Simulation summary

Formula, Space group, Method, Highest longitudinal piezoelectric constant e [C/m2], Maximum longitudinal piezoelectric strain constant [pC/N], Largest shear piezoelectric strain coefficient [pC/N], Hydrostatic piezoelectric strain coefficient (magnitude) [pC/N], Largest longitudinal piezoelectric voltage constant [mV m/N], Largest electromechanical coupling k_t² [%]
LaZnFeSnO₆, Pc, r2SCAN+U and HSE06, 1.04, 11.0, 27.1, 8.1, 61.9, 3.1
BaSnGe3O9, P-6c2, DFT (r2SCAN), 0.05, 0.6, 1.1, 0.0, 7.9, 0.0
LaMg₂TaN₄, Pmn2₁, DFT (r2SCAN), 1.09, 13.0, 17.5, 0.8, 88.2, 5.2
CaHfV2O8, I-4m2, DFT (r2SCAN), 0.07, 0.3, 2.0, 0.0, 2.1, 0.0
ZnGaAlF₆, P312, DFT (r2SCAN), 0.41, 11.7, 24.3, 0.0, 115, 1.9
YFe(AsO₄)₂, I4̄m2, r2SCAN+U and HSE06, 0.66, 5.1, 13.4, 0.0, 20.3, 0.8
CrSnSbO₆, P4₂nm, r2SCAN+U and HSE06, 0.04, 0.2, 0.3, 0.1, 2.1, 0.0
half-Heusler ZrRhSb, -, DFT (r2SCAN), 0.37, 2.6, 4.4, 0.0, 13.3, 0.3
CuCo4InSe8, F-43m, DFT (r2SCAN), 0.24, 2.3, 3.9, 0.0, 14.4, 0.2
Ba3Ti2O7, Fmm2, DFT (r2SCAN), 4.78, 62.6, 135, 25.7, 93.7, 33.1
ordered Mg₀.₅Cd₀.₅Se₀.₅S₀.₅, P3m1, r2SCAN+rVV10 and r2SCAN, 0.45, 9.6, 14.9, 0.1, 123, 3.2
hexagonal lithium zinc antimonide, P6₃mc, DFT (r2SCAN), 0.42, 5.0, 6.8, 1.3, 18.6, 0.6
BaMnIrO₆, P312, r2SCAN+U and HSE06, 0.06, 0.2, 5.0, 0.0, 1.5, 0.0
zinc dichromate, P2₁, DFT (r2SCAN), 0.21, 15.7, 16.8, 12.1, 344, 8.3
SrPtTeO₆, P312, DFT (r2SCAN), 0.24, 2.5, 5.4, 0.0, 29.0, 0.3
BaCrAsO₆, P312, r2SCAN+U and HSE06, 0.06, 0.6, 1.2, 0.0, 3.9, 0.0
Sr₂Al₂O₅, Ima2, DFT (r2SCAN), 0.99, 6.6, 12.3, 1.5, 38.5, 2.7
CaMnTeO₆, P312, r2SCAN+U and HSE06, 0.26, 1.8, 3.6, 0.0, 16.3, 0.2
CaScAlSiO₆, C2, DFT (r2SCAN), 0.22, 1.6, 3.0, 0.5, 17.7, 0.3
FeSeS, Pmn21, DFT (r2SCAN), 0.21, 0.7, 1.0, 1.3, 4.0, 0.1
BaGa2SiS6, P1, DFT (r2SCAN), 0.60, 13.6, 23.8, 6.4, 125, 4.0
YAlSe₃, Pm, r2SCAN+rVV10 and r2SCAN, 0.27, 11.4, 19.7, 5.7, 92.0, 1.5
Ga₃AsTe₂Se, Cm, r2SCAN+rVV10 and r2SCAN, 0.26, 3.8, 6.0, 3.6, 36.4, 0.8
ordered Ba₀.₅Ca₀.₅TiO₃, Amm2, DFT (r2SCAN), 2.84, 71.7, 65.1, 41.0, 239, 41.7